Formula	Space group	Case	Functional	Remark	Result
orthorhombic Ta₃NbC₄	Cmmm	point defect P(C) (next to 1 Nb and 5 Ta), 1 in every 16 substituted	vdW-DF	doubtful: it includes the strain energy of another functional's geometry	substitution energy 2.02 eV
monoclinic Nb₄FeSe₈	C2/m	sheet, 2 layers thick	DFT-LDA	doubtful	work function 5.67 eV
rhombohedral Al₂NP	R3m	point defect Si(P), 1 in every 7 substituted	PBE+D3(BJ)	-	substitution energy 2.14 eV
rhombohedral InScGa₂O₆	R3	point defect Al(Sc), 1 in every 4 substituted	vdW-DF-C09	doubtful: it includes the strain energy of another functional's geometry	substitution energy 1.84 eV
cubic ZnS₂	Pa3̄	(001) slab, slab thickness = 12.0 Å	PW91	-	computed smallest direct gap 1.865 eV
trigonal GeSi₂	P3m1	(112̄0) slab, H-capped slab of thickness 3.9 Å	HSEsol	-	computed smallest direct gap 2.831 eV
Ga3Al2As3Sb2	R3m	(11-20) surface, 8.3 Å film	PBE+D3(BJ)	doubtful: it includes the strain energy of another functional's geometry	surface energy 0.75 J/m2
SnSiC2	R3m	Pb substituting for Si, 1 in 7	HSE06@PBE	-	computed widest gap near the Fermi level 1.935 eV; computed gap between filled and empty levels 1.935 eV
ZrTiO4	I41/a	neutral H interstitial, 24-atom cell	DFT (PBEsol)	-	net spin moment of the cell 1 μB; largest spin moment on one atom 0.355 μB
monoclinic CoNiAl₂	P2₁	-	MACE-MPA-0 (machine-learned potential)	-	bulk modulus 156 GPa
rhombohedral Be₂PI	R3m	sheet, 3 layers thick	PET-MAD-S 1.6+D3(BJ) (machine-learned potential)	-	cleavage energy 0.31 J/m2
monoclinic FeCo₃	C2/c	-	DFT (PBEsol)	-	density of states within about 0.2 eV of the Fermi level 0.964 states/eV per atom; spin polarisation near the Fermi level -59.84 %; largest spin moment on one atom 2.461 μB
orthorhombic PbO	Pmn2₁	sheet, 1 ML	vdW-DF2	-	cleavage energy 0.27 J/m2
ScCu2InO4	P-3m1	Sn substituting for Sc, 1 in 4	DFT-LDA	-	substitution energy 6.29 eV
rhombohedral YGaO₃	R3̄c	-	BLYP	-	volume 11.9 Å³/atom
tetragonal Sr₂Co₂O₅	P4/mmm	point defect N(O) (site 2 of 2), 20% N-doped	DFT (PBEsol)	-	lattice constant a 5.541 Å; lattice constant c 3.502 Å; mean distance from the doped site to its 2 nearest neighbours 1.751 Å; change in volume per atom 0.045 %
rhombohedral ZrTaC₂	R3̄m	point defect Y(Zr), 1 in every 7 substituted	DFT (PBE)	-	density of states within about 0.4 eV of the Fermi level 0.275 states/eV per atom
ZrTi3S8	Cm	-	SevenNet-0+D3(BJ) (machine-learned potential)	-	volume 19.7 Å³/atom
TiVO4	Pc	(010) surface, 9.1 Å film	DFT (PBEsol)	-	work function 5.48 eV
In4GaBAl2Sb8	Cm	-	DFT (PBE)	-	energy of mixing from In2GaAlSb4 and In2BAlSb4 in the Pm structure 3.186 meV/atom
monoclinic ZrTi₃O₈	Pm	point defect Nb(Ti) (site 3 of 3), 1 in every 6 substituted	r2SCAN meta-GGA	doubtful	lattice constant c 9.124 Å
ZrSn2S6	C2/m	sheet, 1 layer	r2SCAN+D3(BJ)	-	computed band gap 1.35 eV
monoclinic RhSi	P2₁/c	(010) slab, slab thickness = 9.2 Å	DFT-LDA	-	density of states within about 0.2 eV of the Fermi level 0.314 states/eV per atom
wurtzite BP	P63mc	(10-10) surface, 5.5 Å film	PBE+D3(BJ)	-	electron affinity 4.52 eV